Simulation summary

crystal; symmetry; system; method; lowest optical phonon at the zone centre (negative if imaginary) [cm⁻¹]
2H-MoTe2; -; +3.6% uniaxial deformation along [1-100], cell otherwise fixed; rVV10; 20.27
ZnSiN2; P-6m2; -; SevenNet-0 (machine-learned potential); -374.8
Ba2AgSb; Fm-3m, cubic; sheared by +2.25% between the [110] and [001] axes; revPBE+D3(BJ); 64.71
MgAl2; Fd-3m, cubic; biaxially strained by +1.5% in the (001) plane, cell otherwise fixed; MACE-MPA-0 (machine-learned potential); 105.6